* trigonal indium(III) sulfide in P-3m1, No. 164: GW (G0W0 from PBE) calculated band gap E_g 1.14 eV [observed: In2S3 (γ, P-3m1): optical gap 1.88 eV (300 K, As-doped, absorption)]
* Hf3VCN3 in Amm2, No. 38, FM state: DFT (PBE) formation energy -1.40 eV/atom
* Hf2TiO6 in Immm: DFT (LDA) (remark: doubtful: it includes the strain energy of another functional's geometry) formation energy -3.67 eV/atom
* WTiNb2O8 in Pm, No. 6, under uniaxial strain of +1% in the [001] direction: DFT (PBEsol) lattice constant a 4.803 Å, unit-cell parameter b 2.862 Å, unit cell dimension c 9.787 Å, ρ_calc 6.734 g/cm^3, mean nearest-neighbour distance 1.982 Å, shortest bond length from W to its first coordination sphere 1.953 Å
* Zr2Si3CGe4 in R3m: DFT (PBEsol) formation energy 0.15 eV/atom
* TiSiC2 in P6_3mc, No. 186, +3% biaxial strain parallel to (0001), zero out-of-plane strain: DFT (PBE) electron effective mass m* 0.44 mₑ
* FeCo2NiB4 in Pm, No. 6, -3% biaxial strain parallel to (100): revPBE magnetic moment 0.03 μB/atom
* CaMn2SbBi in P3m1, No. 156: RPBE calculated band gap E_g 0.00 eV
* GeSnCl4, sheet: DFT (PBE) CBM depth below vacuum 4.45 eV
* Cd2Hg2STe3 in Pm, No. 6: PET-OMAD-S+D3(BJ) (machine-learned potential) lowest zone-center optical phonon frequency (negative if imaginary) 14.15 cm^-1
* As2S2Te in I41md, on the lattice of Sb2S2Te: HSE06@PBE calculated band gap E_g 1.84 eV
* rock salt germanium selenide in Fm-3m, No. 225: DFT (PBE) G_Hill 44.13 GPa, Young's modulus E in the Hill approximation 106.0 GPa, C11 161.2 GPa, C12 8.04 GPa, C44 30.00 GPa